Computed values

[r2SCAN+rVV10] K2OHBr (#11): highest value of the Brillouin figure n⁷p²/(ρv) = 94.5 10⁻⁹ m² s/kg, dn_avg/dP = 16.09 10⁻³ per GPa, maximum stress-optic constant C = 4.4 per TPa, highest AO figure of merit for longitudinal acoustic waves = 5.49 10⁻¹⁵ s³/kg
[PBEsol+U+V (U and V by linear response)] CrCsBr3 (#15), element: Cr: largest atomic magnetic moment from PBEsol+U+V = 3.59 Bohr magnetons
[r2SCAN] CuVP (#62): largest atomic magnetic moment = 1.82 Bohr magnetons, saturation magnetization = 0.00 T, absolute value of the spin polarization at EF = 0.0 %, energy advantage of parallel spin alignment over the best alternative arrangement = -83 meV per magnetic atom
[r2SCAN] Ca8Si19O40F12 (#1) (remark: without LO-TO splitting): highest phonon wavenumber at q = 0 (without LO–TO splitting) = 1229 1/cm
[r2SCAN] Nd2O3 (P-3m1): rigidity modulus = 48 GPa, E = 128 GPa
[the Bethe-Salpeter equation (on r2SCAN's bands)] P2O3S2 (#5), gap: G0W0: S1 exciton binding energy (BSE) = 1.711 eV, E(first bright exciton) − E(S1) = 208 meV, splitting between the lowest singlet and the first non-dark singlet = 0.000 meV, total oscillator strength density of the lowest-lying bright exciton = 0.21 per nm³, polarization-maximized oscillator strength of the lowest bright excitonic transition = 0.6 per nm³, singlet–triplet energy gap ΔEST = 743.7 meV
[r2SCAN] Ti2Nd2O7 (#2): volumetric mass density = 6.05 g/cc, energy relative to the most stable decomposition products = 11 meV atom⁻¹; vs experimental value: Ti2Nd2O7 (P21/m): density 5850 kg/m³
[r2SCAN+rVV10] Tl3RbI4 (#221): volumetric mass density = 5.75 g/cc, energy relative to the most stable decomposition products = 20 meV atom⁻¹, E_coh = 2.66 eV atom⁻¹
[the Bethe-Salpeter equation (on r2SCAN's bands)] Ca3O(OH)4 (R-3m): S1 exciton binding energy (BSE) = 0.616 eV, E(first bright exciton) − E(S1) = 0.000 meV, splitting between the lowest singlet and the first non-dark singlet = 0.000 meV, total oscillator strength density of the lowest-lying bright exciton = 2.31 per nm³, polarization-maximized oscillator strength of the lowest bright excitonic transition = 3.5 per nm³, singlet–triplet energy gap ΔEST = 84.1 meV
[HSE06] Hg3As2O2F8 (#2): theoretical minimum direct band gap = 0.89 eV
[r2SCAN+rVV10] Bi2In3 (#164): formation energy from the elements = 0.05 eV atom⁻¹
[a calculation of effective masses (r2SCAN on HSE06's structure, without spin-orbit coupling)] In2AsSeBr (P3m1) (remark: or more): highest hole effective mass in any crystal direction = 50 mₑ
[r2SCAN's bands with HSE06's correction to the gap (with spin-orbit coupling)] InTlSe2 (#194), temperature: 600, carriers: electrons, doping: 19: theoretical Eg (with SOC) = 0.79 eV; vs experimental value: InTlSe2 (I4/mcm): band gap 1.22 eV (single crystal, 300 K, indirect)
[r2SCAN+rVV10] Zr2Co (I4/mcm): volumetric mass density = 7.26 g/cc, energy relative to the most stable decomposition products = 46 meV atom⁻¹, E_coh = 5.81 eV atom⁻¹, electronic density of states at the Fermi level N(EF) = 0.87 per eV per atom
[r2SCAN] Sn2ZrS6 (#12): volume = 24.5 Å^3/atom
[DD-r2SCANH with spin-orbit coupling] Ca2H3I (#164): theoretical electronic band gap = 3.14 eV